crystal & space group & system & theory & result \\
\hline
TaRhSr2O6 & I4/m & vanadium on the Rh site & r2SCAN with HSE06 band edges & (-/0) thermodynamic transition level below the conduction band edge 0.37 eV \\
barium copper sulfide fluoride & P4/nmm & - & r2SCAN + spin-orbit coupling & a-axis electrical conductivity per relaxation time σ/τ of the undoped material at 900 K 0.00014 ×10¹⁸ per Ω m s; intrinsic σ/τ along c at 900 K 2.5e-05 ×10¹⁸ per Ω m s \\